1. dissociation of Ru(acac)3* into Ru(acac)2* and acac* on Ru(0001) with 7.5 preadsorbed H atoms per nm², 1.59 nm² cell, acac: acetylacetonate: r²SCAN+rVV10//rev-vdW-DF2 (remark: the same calculation in rev-vdW-DF2 missed its lab check on clean surfaces' barriers; any barrier to entering the layer is left out; DFT didn't follow the whole path) transition-state level on the energy profile, with the gas-phase reactant as zero -3.03 eV
2. hydrogen transfer to the surface (SiH4* → SiH3* + H*) on Si-terminated C54-TiSi2(111) with an initial Br adatom density of 8.8 nm⁻², slab cell with a surface area of 1.36 nm²: optB88-vdW//rev-vdW-DF2 (remark: the same calculation in rev-vdW-DF2 missed its lab check on clean surfaces' barriers; the layer has a lower arrangement that the search missed; the barrier may be too high, as the path starts above the reactants' lowest state; the surface itself rearranges; counts from the reactant's rearranged layer; the top may be too high, as its layer is in a higher form than the reactant's; the search may have missed a lower arrangement of the layer; may include a further rebuilding of the surface; the layer is metastable) transition-state level on the energy profile, with the gas-phase reactant as zero 1.16 eV
3. the reaction Cu(acac)2* → Cu(acac)* + acac* on Al-terminated θ-CuAl2(001) precovered with 1.1 acac per nm², 1.83 nm² cell, acac: acetylacetonate: optB88-vdW//rev-vdW-DF2 (remark: the same calculation in rev-vdW-DF2 missed its lab check on clean surfaces' barriers; the barrier may be far too high, as the path may not begin at the reactant's lowest pose; the surface itself rearranges) transition-state level on the energy profile, with the gas-phase reactant as zero -3.96 eV
4. cleavage of bromine from surface-bound SiBr3CH3, with SiBr2CH3 and Br both staying adsorbed, on tetragonal WSi2(112) terminated by silicon: RPBE//rev-vdW-DF2 transition-state level on the energy profile, with the gas-phase reactant as zero 0.99 eV
5. decomposition of surface-bound N2H4 to surface-bound NH2NH and H on Ir(111) with 13.6 coadsorbed F atoms per nm², slab cell with a surface area of 1.03 nm²: r²SCAN+rVV10//rev-vdW-DF2 (remark: the same calculation in rev-vdW-DF2 missed its lab check on clean surfaces' barriers; any barrier to entering the layer is left out) transition-state level on the energy profile, with the gas-phase reactant as zero -2.55 eV
6. decomposition of surface-bound BH3 to surface-bound BH2 and H on Mo(110) with 10.7 coadsorbed F atoms per nm², slab cell with a surface area of 1.12 nm²: optB88-vdW//rev-vdW-DF2 (remark: the same calculation in rev-vdW-DF2 missed its lab check on clean surfaces' barriers; the layer has a lower arrangement that the search missed; the layer rearranges into a higher form than its reference, and a lower one may exist; any barrier to entering the layer is left out) transition-state level on the energy profile, with the gas-phase reactant as zero -2.16 eV
7. reaction Ni(acac)2* → Ni(acac)* + acac* on Al/Ni-terminated NiAl(110) precovered with 2.4 CH3 per nm², 1.64 nm² cell, acac: acetylacetonate: r²SCAN+rVV10//rev-vdW-DF2 (remark: the same calculation in rev-vdW-DF2 missed its lab check on clean surfaces' barriers; any barrier to entering the layer is left out; only an estimate, as no saddle converged) transition-state level on the energy profile, with the gas-phase reactant as zero -1.56 eV
8. POF3* → PF3* + O* on Rh(111): RPBE//rev-vdW-DF2 transition-state level on the energy profile, with the gas-phase reactant as zero 0.57 eV
9. the reaction SiHCl3* → SiHCl2* + Cl* on Si-terminated hexagonal MoSi2(10-11): RPBE//rev-vdW-DF2 (remark: the saddle is mainly another motion than the bond's breaking; further bonds break past the saddle) transition-state level on the energy profile, with the gas-phase reactant as zero 0.90 eV
10. SiH3OC(CH3)(CHC(CH3)(O))* → SiH2OC(CH3)(CHC(CH3)(O))* + H* on Cu(111): RPBE//rev-vdW-DF2 (remark: it probably has a faster way to split) transition-state level on the energy profile, with the gas-phase reactant as zero 0.93 eV
11. the reaction Rh(acac)3* → Rh(acac)2* + acac* on Si-terminated MnP-type RhSi(011) (axes b < a < c) precovered with 2.5 N(CH3)2 per nm², 1.58 nm² cell, acac: acetylacetonate: rev-vdW-DF2 (remark: this method missed its lab check on clean surfaces' barriers; a lower path may have been missed; any barrier to entering the layer is left out) transition-state level on the energy profile, with the gas-phase reactant as zero 0.12 eV
12. elementary step SiI3N(C(CH3)(NCH3))(CH3)* → SiI3* + Me-amd* over Si-terminated IrSi(011) in the b < a < c setting, Me-amd: N,N'-dimethylacetamidinate: optB88-vdW//rev-vdW-DF2 (remark: the same calculation in rev-vdW-DF2 missed its lab check; the path may rise further; a lower path, on which other bonds change too, may exist; only an estimate, as no saddle converged; further bonds break past the saddle) transition-state level on the energy profile, with the gas-phase reactant as zero -1.02 eV
13. Co(CO)3(NO)* dissociation into Co(CO)3* and NO* on Co(0001): optB88-vdW//rev-vdW-DF2 (remark: the same calculation in rev-vdW-DF2 missed its lab check; it probably has a faster way to split) transition-state level on the energy profile, with the gas-phase reactant as zero -2.51 eV
14. the reaction Ni(acac)2* → Ni(acac)* + acac* on Ni/Si-terminated NiSi(111), acac: acetylacetonate: rev-vdW-DF2 (remark: this method missed its lab check; DFT didn't follow the whole path) transition-state level on the energy profile, with the gas-phase reactant as zero -2.42 eV
15. formation of Cl* and H* from HCl* on the Ru/Si-terminated (110) slab of RuSi in its CsCl-type phase: RPBE//rev-vdW-DF2 transition-state level on the energy profile, with the gas-phase reactant as zero 0.33 eV
16. SiH4* ⟶ SiH3* + H* at the Si-terminated (011) facet of PtSi (lattice constants b < a < c): RPBE//rev-vdW-DF2 transition-state level on the energy profile, with the gas-phase reactant as zero 0.65 eV
17. I loss from SiCl3I* to give SiCl3* and I* on the Si-terminated (210) facet of HfSi (axis convention b < c < a): r²SCAN+rVV10//rev-vdW-DF2 (remark: the same calculation in rev-vdW-DF2 missed its lab check; the barrier may be too low, as DFT didn't follow the whole path; it probably has a faster way to split) transition-state level on the energy profile, with the gas-phase reactant as zero -2.03 eV
18. splitting of chemisorbed CH3Cl into adsorbed CH3 and a chlorine adatom on Si-terminated NiSi2(111): RPBE//rev-vdW-DF2 transition-state level on the energy profile, with the gas-phase reactant as zero 1.18 eV
19. the reaction SiHI3* → SiI3* + H* on Si-terminated TaSi2(10-12): RPBE//rev-vdW-DF2 transition-state level on the energy profile, with the gas-phase reactant as zero 0.68 eV
20. surface dissociation step AlFI2* + * → AlFI* + I* on Al/Co-terminated CoAl(110): rev-vdW-DF2 (remark: this method missed its lab check) transition-state level on the energy profile, with the gas-phase reactant as zero -3.34 eV
21. AlH(CH3)2* dissociation into AlH(CH3)* and CH3* on the Al/Ir-terminated IrAl(110) surface: rev-vdW-DF2 (remark: this method missed its lab check; it probably has a faster way to split) transition-state level on the energy profile, with the gas-phase reactant as zero -2.49 eV
22. N2(a) → 2 N(a), Al3Sc(111), Al/Sc termination: RPBE//rev-vdW-DF2 transition-state level on the energy profile, with the gas-phase reactant as zero 0.78 eV